DFT results

r2SCAN gives rhombohedral CsLaS2 [R-3m, no. 166] a lattice thermal conductivity along a at 300 K by the Boltzmann equation in r2SCAN of 3.16 W/(m K), a lattice thermal conductivity along b at 300 K by the Boltzmann equation in r2SCAN of 3.16 W/(m K), a lattice thermal conductivity along c at 300 K by the Boltzmann equation in r2SCAN of 2.04 W/(m K), a free path beyond which half of the heat is carried at 300 K by the Boltzmann equation in r2SCAN of 17.4 nm, a mean lattice thermal conductivity with one isotope of each element at 300 K by the Boltzmann equation in r2SCAN of 2.79 W/(m K) and a share of the heat-carrying phonons' scattering that is by four-phonon collisions at 300 K by the Boltzmann equation in r2SCAN of 12.6 %.

r2SCAN+rVV10 predicts that bixbyite-type Zr2ON2 [Ibca, no. 73] has a density of 5.81 g/cm³, an energy above competing phases of 10 meV/atom and a cohesive energy of 7.33 eV/atom.

isotropic Eliashberg theory in r2SCAN predicts that L21 PrAg2In has a superconducting temperature by isotropic Eliashberg theory in r2SCAN, with any correction for spin-orbit coupling of 0.3 K.

PBEsol predicts that Sr3Al2Si2 [Immm] has a net moment of 0.0 μB per atom.

r2SCAN with the gap of HSE06, with independent particles predicts that Lu2Mo4O15 [P21/c] has a film's extinction coefficient k at 365 nm of 0.00 and a film's refractive index n at 365 nm of 2.17.

Meep, on r2SCAN+U+rVV10 with the gap of HSE06 predicts that zinc blende BAs has a wire-grid extinction ratio at 193 nm of 31.9 dB and a wire-grid transmittance at 193 nm of 41 %.

HSEsol gives Magnéli phase V4O7 an energy of formation of -2.7 eV per atom. Experiment gives it a formation enthalpy of -631 kcal/mol (298 K).

r2SCAN gives cubic In8Sb7As [F-43m, no. 216] a volume of 34 Å³ per atom.

r2SCAN gives TbNiZn11 [C2/m] a density of 8.12 g/cm³, an energy above competing phases of 19 meV/atom and a states at Fermi level of 0.36 per eV per atom.

r2SCAN+rVV10 predicts that orthorhombic Ba3NbAs3O [Pnma, no. 62] has a bulk modulus of 42 GPa.

r2SCAN+rVV10 gives cubic In7GaP8(110) [F-43m, no. 216] a surface energy of 0.8 J/m².

r2SCAN predicts that tetragonal AgIn3As2Se2 [P-4m2, no. 115] has a shear modulus of 20 GPa and a Young's modulus of 52 GPa.

Meep, on r2SCAN predicts that TaRuB [Pmma] has a wire-grid extinction ratio at 365 nm of 44.3 dB and a wire-grid transmittance at 365 nm of 62 %.

r2SCAN gives orthorhombic K2PbIn2O6 [Cmcm, no. 63] (temperature: 300) a lattice thermal conductivity along c at 300 K by the Boltzmann equation in r2SCAN of 2.26 W/(m K).

r2SCAN gives hexagonal NaPrPb(11-20) [P63/mmc, no. 194] a surface energy of 0.7 J/m².

HSE06 predicts that rhombohedral CdGaSbS [R3m, no. 160] has a calculated least direct gap of 0.86 eV, a calculated band gap with spin-orbit coupling of 0.64 eV, a density of 5.11 g/cm³ and an energy above competing phases of 13 meV/atom.